DFT results

Ga4AlIn5P4Sb6 (Cm) by HSE06 (remark: doubtful: it includes the strain energy of another functional's geometry) -> formation energy referenced to the R3m phases of Ga$_2$Al$_3$P$_2$Sb$_3$ and Ga$_2$In$_3$P$_2$Sb$_3$ -3.443 meV atom⁻¹
cubic Pb$_2$SiGeO$_6$ (Fm$\bar{3}$m, cubic) by MACE-MPA-0 (machine-learned potential) -> transverse wave speed c$_T$ in a polycrystalline solid 2.988 km/s, Debye temperature from elastic constants 441.1 K
monoclinic Ta$_2$CSe$_2$ (C2/m, monoclinic) by HSE06+D3(BJ) -> computed band-gap energy 0.00 eV
orthorhombic CoPdAu$_2$Ni$_3$ (Imm2, orthorhombic) by r²SCAN -> density of electronic states g(E) within roughly 0.4 eV on either side of the Fermi level 1.002 states/eV per atom, spin polarization P close to the Fermi level -69.02 %, largest on-site spin moment 2.086 Bohr magnetons
hexagonal BaRh$_2$Sn (P6$_3$/mmc, hexagonal), (10$\bar{1}$0)-oriented surface, 7.9 Å film by r²SCAN (remark: doubtful) -> density of electronic states g(E) within roughly 0.2 eV on either side of the Fermi level 0.788 states/eV per atom
tetragonal Ti$_5$Pd (P4/mmm, tetragonal), (110)-oriented surface, 8.2 Å film by HSE06 -> density of electronic states g(E) within roughly 0.2 eV on either side of the Fermi level 0.604 states/eV per atom
Ti2MoAu (P4/mmm), (110) surface, 4.5 Å film by HSEsol -> density of electronic states g(E) within roughly 0.2 eV on either side of the Fermi level 0.563 states/eV per atom
orthorhombic Pd$_2$Au$_5$Ag (Pbam, orthorhombic), V$_{\mathrm{Pd}}^{×}$ defect, 32-atom cell, from the pure elements by HSE06 (remark: doubtful: it includes the strain energy of another functional's geometry) -> defect formation enthalpy ΔH$_f$ 1.10 eV